First-principles data

We ran rev-vdW-DF2 on CH<sub>3</sub> on Al/Rh-terminated RhAl(110) with 5.9 preadsorbed Al(CH<sub>3</sub>) per nm² (in-plane cell area 1.01 nm²) (remark: the layer rearranges into a higher form than its reference, and a lower one may exist) and found that its smallest bond length between C of the adsorbate and Rh of the surface is 2.18 angstrom and its d(C–H) in the adsorbate is 1.10 angstrom.